Formula	Space group	System	Theory	Remark	Result
NbRh3	Pm-3m	-	r²SCAN	-	maximum phonon frequency 257 1/cm; phonon band centre 172 1/cm; Debye temperature θ_D from the average phonon frequency 330 K; max. phononic bandgap width 0 1/cm; zero-point energy correction 32.0 meV atom⁻¹; isochoric specific heat capacity (298 K) 0.234 J g⁻¹ K⁻¹
SrNiC2	Amm2, #38	-	r²SCAN	signs depend on the cell's orientation	piezoelectric strain tensor component d15 -1.6 pC/N; piezoelectric strain tensor component d24 -1.1 pC/N; piezoelectric strain tensor component d31 2.4 pC/N; piezoelectric strain tensor component d32 2.7 pC/N; piezoelectric strain tensor component d33 -2.4 pC/N
AuSc3O6	P-1, #2	temp. 300 K	r²SCAN	-	median mean free path Λ of thermal energy carriers 40 nm; median speed of heat-carrying phonons 3.4 km s⁻¹; median relaxation time of heat-carrying phonons 11 ps
Ba2Ta6O15(TeO3)2	C2/m, #12	-	r²SCAN	-	static relative permittivity 34.1